When a free-standing (100) film of 6 cation layers cut from antipolar orthorhombic (Pbca) ZrO2 (indexed on a 10.1 × 5.3 × 5.1 Å cell, with 3 H2O taken up on each face per 27 Å² cell) is calculated with PBEsol on r²SCAN+rVV10 geometries (remark: the same calculation in r2SCAN+rVV10 missed its lab check; the bare film is only metastable), the energy change from the bare film (per H2O taken up, negative if favorable) is -1.263 eV.